DFT results

Eu3P3N7 (space group P2/c, No. 13) by r²SCAN -> N 2p electron count per atom (filled states) 4.1, centroid of the occupied N 2p PDOS (E_VBM = 0) -5.58 eV